Calculated properties

1. interstitial hydrogen in amorphous indium silicon zinc oxide (In:Si:Zn = 3:1:2), defect charge -1, three In–H bonds of 1.73, 2.28 and 2.39 Å, nearest O at 2.27 Å from H: r2SCAN (remark: a learned potential made the glass; this method's wavenumbers just missed their lab check) highest harmonic wavenumber of H 1798 1/cm, net atomic charge of H from Bader analysis -0.38 e
2. H_i defect in amorphous In-Sb oxide, cation ratio In:Sb = 5:1, defect charge -1, H bridging two In at 1.76 and 2.02 Å, H to nearest O 2.29 Å: r2SCAN (remark: a learned potential made the glass; this method's wavenumbers just missed their lab check) highest harmonic wavenumber of H 1672 1/cm, net atomic charge of H from Bader analysis -0.39 e